Calculated properties

compound  space group  case  method  remark  result
Si(100)-(2×1), with one OH and one H on each dimer, and every OH on the same side of the row  -  C atom (in C2H2; bonded to H and C, and to Si of the surface; one of 2 alike) of reacted C2H2 (inserted into a surface Si-Si bond), coverage 0.85 per nm²  r2SCAN on r2SCAN+rVV10 geometries  the surface is metastable, as it has a lower form; other products may be lower; less sure, as electrons probably drifted into a level that the hole pulls down  final-state Bader charge of C, including the core-hole charge -1.47 e; increase in the adsorbate's Bader electron population with the core hole (an overestimate of the charge transfer) 0.53
reaction Si3H8* + Cl* → SiH3SiH2SiH2* + HCl* on Si-terminated IrSi(011) (axes b < a < c) precovered with 7.6 Cl per nm²  -  1.57 nm² cell  optB88-vdW//rev-vdW-DF2  the same calculation in rev-vdW-DF2 missed its lab check on clean surfaces' barriers; the layer rearranges into a higher form than its reference, and a lower one may exist; it binds differently on the clean surface; the clean surface's value is doubtful  TS energy shift, covered minus clean surface, gas-referenced 2.28 eV
anatase polymorph of TiO2 with 1 Lu and 1 Ta incorporated substitutionally at Ti sites for every 16 formula units  -  lowest arrangement found, stress-free, space group Pm, the ideal anatase cell's axes a ≤ b  r2SCAN+rVV10  not checked against measurements  cell parameter a 3.797 angstrom; b-axis lattice constant 3.807 angstrom; c-axis lattice constant 9.671 angstrom; V_cell/Z 34.94 Å³; maximum lattice angle deviation from 90° 0.1 degrees
WN  Pm-3m  bound C–vacancy pair, with the vacancy on the N site,, C next to 4 W, including the vacancy's formation, C taken from diamond, removed N referred to the pure element  RPBE on rescaled r2SCAN geometries  not checked against measurements  solution energy E_sol excluding zero-point energy 1.59 eV
Ni atom dissolved interstitially in amorphous MgSiO3  -  charge +3, Fermi level at mid-gap, mean over cells' lowest sites  HSE06 on r2SCAN geometries  not checked against measurements; a learned potential made the glass; charge or spin leaves the guest in some cells; the glass settled further in some cells  solution energy relative to an isolated Ni atom 0.35 eV
zincblende InP  F-43m  vacancy-P pair (v_{In}–P_{In}), charge -1, Cs symmetry, local vibrational mode: the 8th highest of 10 found about its light atoms, mostly of atoms other than the defect's P, in a phonon gap  DFT (r2SCAN)  its lab check passed, but had no case like this; further local modes may be missing  harmonic frequency 253 cm-1
wurtzite Al0.75Sc0.25N with O on 6.25% of the anion sites and compensating vacancies on 2.08% of the cation sites  -  (0001) film at -1% biaxial strain, one quasi-random Al35Sc12N45O3 cell, uniform polarization reversal through the layered hexagonal structure  DFT-LDA  the same calculation in r2SCAN+rVV10 missed its lab check; real films switch at far lower fields  E_c,int from the path's maximum slope, forward direction 29.8 MV/cm; E_c,int from the path's maximum slope, backward direction 28.7 MV/cm
rutile GeO2  P42/mnm  Ir on Ge's site, charge 0, spin 1/2, about D2h symmetry, nucleus: O with 3 Ge at 1.86 to 1.92 Å, 3.47 Å from the atom with the most spin, mean of 4 alike  DD-PBE0 on HSE06 geometries  -  isotropic hyperfine parameter a for ¹⁷O 0.91 MHz; ¹⁷O anisotropic HFCC A_aniso (A∥ = A_iso + 2A_aniso) 0.25 MHz; electric quadrupole interaction constant eQV_zz/h of O-17 7.98 MHz; net spin within the atom's Voronoi cell 0.001 electrons
amorphous In-Zn mixed oxide with a molar In-to-Zn ratio of 1:2  -  O atom (bonded to 2 In and 2 Zn; 3.38 Å from the defect) at an O vacancy holding one H (charge +1; as H on metal; the missing O was bonded to 3 Zn; nearest metals Zn at 1.7 Å, Zn at 1.8 Å, Zn at 2.7 Å, Zn at 2.9 Å and Zn at 3.2 Å)  LAK on r2SCAN geometries  such values missed their lab check; a learned potential made the glass  ¹⁷O NMR quadrupolar coupling parameter C_Q -2.37 MHz
clean wurtzite ZnO(10-10) surface  -  reaction SiH3* → SiH2* + H* (further dissociation; following SiH3(NiPr2) → SiH3* + NiPr2*; the grafted Si is bonded to one O of the surface), 1.34 nm² cell  r2SCAN+rVV10  not checked against measurements  E_rxn -0.37 eV; reaction energy to the product, at the best site found -0.55 eV
amorphous ZnSnO3  -  one H2 molecule  r2SCAN+rVV10  not checked against measurements; a learned potential made the glass; for the intact gas, which may also react with the glass; in some cells a lower site may be missing  binding energy at the deepest site in the host (free gas as zero, negative if bound, median across 3 cells) 0.26 eV; median of the minimum-energy-site solution energies of 3 cells (ZPVE included, free gas as reference, negative means bound) 0.41 eV
amorphous HfO2 with 6.7 F per nm²  -  C atom (bonded to 3 H and Ga; C-Ga 1.94 Å) of intact adsorbed GaMe3, coverage 0.84 per nm²  r2SCAN+rVV10  one small patch, and a learned potential made the glass; the surface is metastable, as it has a lower form  bond distance R(C–H) 1.09 angstrom; height z (z = 0 at the top heavy atom of the adsorbate-free surface) -0.3 angstrom
Ta  Im-3m  vacancy-assisted Be migration, on Ta's site, paired with a vacancy of Ta  DFT (r2SCAN)  this method missed its lab check on differences between solutes  intrinsic diffusion activation energy (equilibrium vacancies) 3.62 eV; activation energy of diffusion at a fixed vacancy concentration 0.45 eV
β-Si3N4  P63/m  Mg on Si's site next to Ti on Si's site, charge -1, C1 symmetry, atom: the defect's Mg, with 4 N as neighbours  DFT (r2SCAN)  -  Einstein wavenumber ν̃_E in the stiffest direction with the remaining atoms held fixed 501 cm-1; Einstein wavenumber along the intermediate principal axis (all other atoms fixed) 455 cm-1; ν̃_E (softest axis, all other atoms fixed) 378 cm-1
amorphous In-Ga mixed oxide with a molar In-to-Ga ratio of 1:5  -  O atom (bonded to 1 In and 2 Ga; 2.48 Å from the defect) at interstitial H (charge -1; as a hydroxyl; nearest metals Ga at 2.3 Å, Ga at 2.5 Å, Ga at 2.6 Å, Ga at 2.7 Å and Ga at 2.7 Å)  LAK on r2SCAN geometries  such values missed their lab check; a learned potential made the glass; metals trap two of the electrons, and in HSE06 such forms are almost never as stable as charge +1; includes a lasting rearrangement of the glass  ¹⁷O NMR quadrupolar coupling parameter C_Q 5.43 MHz
formation of [Co(C3H4N2)2(H2O)4]³⁺ from [Co(C3H4N2)(H2O)5]³⁺ and C3H4N2 in water with loss of H2O  -  ligand, in any protonation state: pyrazole  LC-ωPBE-D3(BJ)/SMD//B3LYP-D4 with no outer waters  the same calculation in ωB97M-V/SMD missed its lab check; the method's mean absolute error on like measurements is 10.4 log units  log10 of the complex formation constant at 25 °C 9.2
4H-SiC  -  O-Mg pair (O_{C}–Mg_{Si}), 4H polytype, charge -1, spin 1/2, on the hexagonal site of C and the quasi-cubic site of Si, about Cs symmetry, nucleus: C with 4 Si at 1.88 to 1.89 Å, 4.45 Å from the atom with the most spin, mean of 2 alike  r2SCAN on HSE06 geometries  -  net spin within the atom's Voronoi cell 0.019 electrons
OH-terminated α-cristobalite SiO2(101) with 4.9 OH nm⁻² as single silanols  -  reaction Mg-O-H* + TiCl4 → Mg-O-TiCl3* + HCl (next cycle's ligand exchange; following O-H* + MgCp2 → O-Mg(C5H5)* + CpH and then O-Mg(C5H5)* + H2O → O-Mg(OH)* + CpH; the grafted Mg is bonded to two O and one OH of the surface), 1.63 nm² cell  r2SCAN+rVV10  this method missed its lab check on barriers; other bonds change too; the reference surface relaxed to a lower form; the starting fragment isn't quite the equation's  energy barrier relative to the adsorbed reactants 0.79 eV; effective barrier with desorption included (largest climb from any state to a later one along the reaction path) 0.92 eV
adsorbate-free Al(111) surface  -  ordered monolayer of the alcohol C4H10O (R-OH → RO* + ½ H2, R = butyl), 4.84 molecules per nm², 1 per cell  optB88-vdW on rev-vdW-DF2 geometries  this kind of calculation missed its lab check; such changes were mostly too negative; noisy by about 0.05 eV; a thicker slab binds a little more weakly  change in work function after coating (Δφ) -1.62 eV
zircon (ZrSiO4)  -  W atom occupying a Si lattice site  DFT (r2SCAN)  -  W–O nearest-neighbour bond length for charge -1 1.91 angstrom; displacement of W from the lattice site in charge state -1 0.00 angstrom; W–O nearest-neighbour bond length for charge -3 1.91 angstrom; displacement of W from the lattice site in charge state -3 0.31 angstrom; W–O nearest-neighbour bond length for charge -4 1.88 angstrom; displacement of W from the lattice site in charge state -4 0.46 angstrom
bare C54-TiSi2(001)  -  P atom (bonded to 2 Si and 2 Ti of the surface) of reacted PCl3 (split into P (on Si and Ti) and 3 × Cl (on Ti)), coverage 0.64 per nm²  RPBE ΔSCF on r2SCAN+rVV10 geometries  its lab check passed, but had no case like this; the thin slab distorts; the surface is metastable, as it has a lower form; other products may be lower  P 2p3/2 BE (vs. E_F, one-point calibration to experiment) 128.49 eV
a-InGaZnO (In:Ga:Zn = 3:2:1)  -  Ga atom (bonded to 5 O; 2.43 Å from the defect) at interstitial H (charge -1; as a hydroxyl; nearest metals Ga at 2.4 Å, In at 2.7 Å, Ga at 2.8 Å, Ga at 3.0 Å and Ga at 3.0 Å)  DFT (r2SCAN)  not checked against measurements; a learned potential made the glass; metals trap two of the electrons, and in HSE06 such forms are almost never as stable as charge +1; without the cell's charged background, about 0.2 eV higher per unit of positive charge; with the core hole its sign may differ  initial-state gallium 1s core-electron binding energy minus its mean value in the film without defects -0.31 eV; Ga 1s binding energy shift in the initial-state approximation, relative to the same atom without the defect 0.12 eV
N-incorporated SiO2 on the polar surfaces of 4H-SiC  -  O atom (bonded to 3 Si at 1.75 to 1.76 Å; 4.2 Å from the defect's centre; 3.1 Å into the amorphous SiO2 from the interface at the Si face (0001) of 4H-SiC) at an O vacancy (charge +1; spin moment 1 μB; 5.4 Å into the amorphous SiO2 from the interface at the C face (000-1) of 4H-SiC) in a stack  PBEsol ΔSCF on HSE06 geometries  atoms' shifts narrowly missed their lab check; one small model of the interface; the carrier is trapped on other atoms nearby  core-hole relaxation contribution to the O 1s chemical shift vs. the defect-free a-SiO2 interior average -0.57 eV
gaseous C6H5I  -  name: iodobenzene  binary-encounter-Bethe (BEB) theory on G0W0 levels//ωB97X-D3(BJ)  this method missed its lab check  maximum total EI cross section 19.1 Å²